Mo(110)-(2×1)-O with O in threefold hollows at half-monolayer coverage, band of the rock of NH2 bonded to two Mo (mixed with the twist of NH2 bonded to two Mo; the higher in wavenumber of 2 such; one mode per cell) at the reacting site after the step NH3 → NH2* + H* (NH3 dissociates at a bond to H), A<sub>cell</sub> = 1.1 nm² | r2SCAN+rVV10 (remark: not checked against measurements; the product may have lower forms) | I<sub>IR</sub> per cell (E ⊥ surface): 0.0 km/mol
Zr-site-substituted SrZrO<sub>3</sub> in the perovskite structure (4 Hf per 8 f.u.), 1 SQS cell, unstressed, sp. gr. P-1, a<sub>pc</sub> ≤ b<sub>pc</sub> ≤ c<sub>pc</sub> | GGA-PBEsol (remark: not checked against measurements) | unit cell parameter a: 4.074 Å | b-axis length: 4.084 Å | c: 4.084 Å | V per formula unit: 67.93 Å³ | average bond angle at the anions bridging octahedra: 155.7 deg | maximum deviation of the cell angles from 90°: 0.5 deg
amorphous Ta<sub>2</sub>O<sub>5</sub> sandwiched between TiN(001) electrodes, Ta atom (bonded to 6 O at 1.81 to 2.24 Å; 3.1 Å into the amorphous Ta2O5 from the electrode's outer plane) in a stack | PBEsol ΔSCF on r2SCAN geometries (remark: atoms' shifts narrowly missed their lab check; one small model of the interface; a final state screened by an electron from the metal, up to 1 eV under the poorly screened one; the oxide's binding energies are probably too high) | Ta 4f binding energy relative to gas-phase TaF<sub>5</sub> (solid referenced to the Fermi level, gas to the vacuum level): -9.89 eV
freestanding 1T-ZrS<sub>2</sub> monolayer with one Sb adatom | HSE (remark: such sites, shapes and spins missed their lab check) | μ<sub>spin</sub>, net, at charge +2: 1 μB | shortest Sb–S interatomic distance at charge +2: 2.46 Å | height of the Sb atom above the outermost atomic plane (q = +2): 1.75 Å | Bader (QTAIM) charge of the Sb atom, q = +2: 1.07 e | μ<sub>spin</sub>, net, at charge +1: 0.0 μB | shortest Sb–S interatomic distance at charge +1: 2.48 Å
ordered GeSe<sub>0.25</sub>S<sub>0.75</sub> (space group P-1, #2), La atom occupying a Ge lattice site, ordered compound, not a random alloy, Wyckoff site 2i, 3 × S at d<sub>avg</sub> = 2.44 Å | r2SCAN+rVV10 with HSE06 band edges (remark: a further charge may be stable; this method missed its lab check) | most positive thermodynamically stable charge state: 1 e | q<sub>min</sub> (lowest stable charge state): 0.00 e
HfO<sub>2</sub>-on-SiO<sub>2</sub> dielectric stack on the (001) surface of silicon, Si atom (bonded to 3 O at 1.61 to 1.70 Å and 1 Si at 2.38 Å; 1.1 Å from the defect's centre; 1.2 Å into the amorphous SiO2 from the SiO2/HfO2 interface nearest the channel's upper face) at an O vacancy (charge 0; 1.6 Å into the amorphous SiO2 from the SiO2/HfO2 interface nearest the channel's upper face) in a stack | HSE06 ΔSCF (remark: atoms' shifts narrowly missed their lab check; one small model of the interface; the frozen core made Si's shifts 12% too large in test molecules) | E<sub>B</sub>(Si 2p, with defect) − E<sub>B</sub>(Si 2p, same atom without defect): -0.38 eV
(0001) surface of β-Si<sub>3</sub>N<sub>4</sub> with OH and NH coverages of 6.0 and 6.0 nm⁻², ordered monolayer of the silanetriol C11H24O3Si (O-H* + R-Si(OH)3 → O-Si(OH)2R* + H2O, R = undec-10-enyl), Γ = 2 molecules nm⁻², 1/cell | rev-vdW-DF2 (remark: this kind of calculation missed its lab check; such tilts were far too large; the silanes aren't cross-linked) | tilt angle of the tails relative to the surface normal: 69 deg
amorphous GaZnO_x (Ga/Zn = 1/2), O atom (bonded to 2 Ga and 1 Zn; 3.29 Å from the defect) at interstitial H (charge -1; as H on metal; nearest metals Zn at 1.6 Å, Zn at 2.0 Å, Zn at 2.7 Å, Zn at 2.9 Å and Zn at 3.0 Å) | HSE06 on r2SCAN geometries (remark: such values missed their lab check; a learned potential made the glass; usually not the lowest form at this charge; includes a lasting rearrangement of the glass) | electric quadrupole coupling constant C_Q of the O-17 nucleus: 4.19 MHz
4H-SiC (space group P6<sub>3</sub>mc, #186), Be atom occupying a Si lattice site complexed with a P atom occupying a C lattice site, minimum-energy configuration at every charge state | DD-r2SCAN (remark: not checked against measurements) | P<sub>min</sub> (q = -1, E<sub>F</sub> at VBM), lowest principal value of the elastic dipole tensor P<sub>ij</sub> (P > 0 for expansion): 11.7 eV | middle eigenvalue of the elastic dipole tensor, charge state -1, E<sub>F</sub> at the valence band maximum (positive for lattice expansion): 12.8 eV | elastic dipole tensor, max. principal value (q = -1, E<sub>F</sub> at VBM, > 0 for expansion): 16.9 eV
cyclo-C(CH<sub>2</sub>CH<sub>3</sub>)(SiH<sub>2</sub>)CHCHCHCH adsorption structure on CoSi<sub>2</sub>(110) with Co/Si surface termination | optB88-vdW//rev-vdW-DF2 (remark: the same calculation in rev-vdW-DF2 missed its lab check) | ΔE<sub>f</sub> (vs. CH<sub>4</sub>(g), SiH<sub>4</sub>(g), H<sub>2</sub>(g)): 5.30 eV
Ge (space group Fd-3m, #227), N dopant on the Ge lattice site at the Shockley partial with 30° between its line and Burgers vector, Burgers vector 1/6⟨112⟩, line along ⟨110⟩, glide plane (111), core structure: glide set, with its core atoms paired along the line, one defect per 16.1 Å of line | r²SCAN | distance between N and its closest neighboring atom at the core, charge -1: 1.93 Å | Löwdin atomic charge of N at the dislocation core (defect charge state -1): -0.77 e | distance r from the core center, most stable site, charge state -1: 1.0 Å | ΔV/V (Voronoi) of its most favorable site in the clean core (q = -1): 2.3 %
an N vacancy near the interface of Si3N4 on Si(111), 4.5 Å into the amorphous Si3N4 from interface 1, at a site bonded to 3 Si, Fermi level at the VBM of Si, against N2 molecules | HSE (remark: one site in one model; not checked against measurements) | E<sub>form</sub>(q = +1): 4.24 eV | E<sub>form</sub>(q = 0): 4.72 eV | E<sub>form</sub>(q = -1): 4.30 eV
F-covered α-cristobalite SiO<sub>2</sub>(101) (F coverage = 4.9 nm⁻²), C atom (bonded to 3 H and Si; one of 2 alike) of intact adsorbed SiMe2(NMe2)2, surface coverage 0.61 nm⁻² | r2SCAN ΔSCF on r2SCAN+rVV10 geometries (remark: not checked against measurements) | carbon 1s core-level shift (CLS) vs. the C atom with 3 H and one Si as nearest neighbours in the free SiMe2(NMe2)2 molecule: 0.98 eV | C 1s XPS binding energy shift due to initial-state effects, relative to C attached to 3 H and Si in bis(dimethylamino)dimethylsilane (BDMADMS) vapor: 1.48 eV | relaxation part of the C 1s BE shift with respect to C bonded to 3 H and one Si in gas-phase BDMADMS: -0.50 eV
OH-terminated m-ZrO<sub>2</sub>(-111) (4.5 bridging OH nm⁻²), surface O atom (bonded to H and 2 Zr; donating an H bond to Cl; 0.2 Å below the adsorbate-free surface's top heavy atom) beside the adsorbed product of the step O-H* + TaCl5 → O-TaCl4* + HCl, surface coverage 0.75 nm⁻² | HSE06 ΔSCF on r2SCAN+rVV10 geometries (remark: its lab check passed, but had no case like this; the product may have lower forms) | E<sub>B</sub>(O 1s) (adsorbate-free surface E<sub>vac</sub> = 0, calibrated to one experimental line): 535.56 eV | O 1s binding energy shift relative to the substrate peak: 0.92 eV
diffusion of the interstitial H along the coincidence interface of tetragonal MoSi2(110) with N-terminated TiN(111), matched at 4:9 surface cells, rotated by 0.1°, TiN strained by 0.9% and 0.6% | GGA-PBEsol (remark: the same calculation in r2SCAN missed its lab check; an idealized interface) | migration barrier along [-111]: 0.98 eV | in-plane diffusion barrier ⊥ [-111]: 0.98 eV | migration barrier along the easiest direction, referenced to bulk: 0.56 eV | migration barrier in the easiest direction minus the bulk's, plus the segregation energy: -0.76 eV
vapor-phase oxidative addition (OA) step Rh(CH<sub>2</sub>CHCH<sub>2</sub>)(CO)<sub>2</sub> + N<sub>2</sub>H<sub>4</sub> → Rh(CH<sub>2</sub>CHCH<sub>2</sub>)(NH<sub>2</sub>)<sub>2</sub>(CO)<sub>2</sub> | transition-state theory with Eckart tunneling on r2SCAN-D4//ωB97X-D3(BJ) (remark: the same calculation in ωB97M-V missed its lab check on rates; spin-contaminated; may be far slower at low pressure) | log10 k<sub>HPL</sub> at 100 °C (k in cm³/molecule/s): -35.5 | log10 k<sub>HPL</sub> at 200 °C (k in cm³/molecule/s): -31.0 | log10 k<sub>HPL</sub> at 300 °C (k in cm³/molecule/s): -28.0 | log10 k<sub>HPL</sub> at 400 °C (k in cm³/molecule/s): -25.9